First-principles data

When Mg0.5Zn0.5O (alloy) is measured, the band gap is 4.5 eV (film, metastable solid solution).
Task: estimate the vdW-DF-cx result for a neutral O vacancy (site 2 of 6) in MgZnO2 (Pmm2) (32-atom cell).
Answer: computed width of the largest electronic gap close to EF 1.981 eV and computed E_gap (HOMO-LUMO) 1.981 eV

Task: estimate the rev-vdW-DF2 result for Co3Ga2V (110) (#123) (7.6 Å film).
Answer: computed band gap 0.00 eV

Q: What does LDA give for TiSiGe (Fdd2)?
A: The computed band gap is 0.00 eV.

Task: estimate the HSE06 result for neutral V_Ti (8-fold site) in Te3Ti2 (#148) (30-atom cell).
Answer: DOS within ~0.4 eV of EF 0.493 states/eV per atom